With DFT (PBEsol), we obtain for a neutral H interstitial in AgBiW2O8 (space group I-4) (24-atom cell) (remark: doubtful: the cell isn't fully relaxed) a total spin magnetic moment of the cell of 1 μB and a maximum spin magnetic moment on a single atom of 0.346 μB.

With optB86b-vdW, we obtain for neutral antisite In on the As sublattice (InAs) (site 6 of 7) in In$_{5}$Al$_{2}$As$_{7}$ (space group P1, triclinic) (28-atom cell) (remark: doubtful) a total spin magnetic moment of the cell of 0.369 μB and a maximum spin magnetic moment on a single atom of 0.055 μB.

With DFT (PBEsol), we obtain for a neutral Sc vacancy in Sc3In3Al2N8 (space group P3m1) (32-atom cell) a total spin magnetic moment of the cell of 3 μB and a maximum spin magnetic moment on a single atom of 0.494 μB.

Calculations on a substitutional Bi impurity at the Zn site (BiZn) (site 3 of 5) in Cd$_{3}$Zn$_{5}$S$_{5}$Se$_{3}$ (space group Pm, monoclinic) (1 in 10) with DFT (PBEsol) (remark: doubtful: the moment doesn't fit the electron count, so bands are partly filled on this k-mesh) yield a total spin magnetic moment of the cell of 0.704 μB and a maximum spin magnetic moment on a single atom of 0.189 μB.

Calculations on neutral antisite Al on the Nb sublattice (AlNb) (next to 3 Al, 6 Co, 6 Mn and 1 Nb) in Nb$_{3}$Mn$_{5}$Co$_{3}$Al (space group P3m1, trigonal) (36-atom cell) with DFT (PBEsol) (remark: doubtful) yield a total spin magnetic moment of the cell of 2.73 μB.

Calculations on a neutral Ag vacancy defect (VAg) (site 1 of 2) in PtNi$_{2}$Ag$_{3}$O$_{6}$ (space group C2/m, monoclinic) (36-atom cell) with HSE06 hybrid DFT yield a total spin magnetic moment of the cell of 8 μB and a maximum spin magnetic moment on a single atom of 1.718 μB.

With DFT (PBEsol), we obtain for a neutral Ir vacancy in NaCaIrH6 (space group F-43m) (72-atom cell) (remark: doubtful: the moment doesn't fit the electron count, so bands are partly filled on this k-mesh) a total spin magnetic moment of the cell of 0.777 μB and a maximum spin magnetic moment on a single atom of 0.018 μB.

Calculations on Sb substituting for Te in Cs2TeOF4 (space group Cmcm) (1 in 4) with DFT (PBEsol) yield a total spin magnetic moment of the cell of 1 μB and a maximum spin magnetic moment on a single atom of 0.122 μB.

Calculations on a neutral O vacancy defect (Va$_{\mathrm{O}}$) (next to 1 Ni and 2 Te) in NiTe$_{2}$V$_{2}$O$_{10}$ (space group P$\bar{1}$, triclinic) (30-atom cell) with r2SCAN meta-GGA yield a total spin magnetic moment of the cell of 4 μB and a maximum spin magnetic moment on a single atom of 1.644 μB.

Calculations on a substitutional I impurity at the Se site (ISe) in pyrite-type MgSe$_{2}$ (1 in 16) with PBEsol+D3 yield a total spin magnetic moment of the cell of 1 μB and a maximum spin magnetic moment on a single atom of 0.261 μB.

Calculations on neutral antisite Ga on the As sublattice (GaAs) (site 4 of 4) in GaAl$_{3}$As$_{4}$ (space group P3m1, trigonal) (32-atom cell) with DFT-LDA (remark: doubtful) yield a total spin magnetic moment of the cell of 0.000 μB.

Calculations on a substitutional Bi impurity at the S site (BiS) (4-fold site) in silver aluminum sulfide (space group P3m1, trigonal) (12.5% Bi) with r2SCAN meta-GGA (remark: doubtful) yield a total spin magnetic moment of the cell of 0.375 μB and a maximum spin magnetic moment on a single atom of 0.107 μB.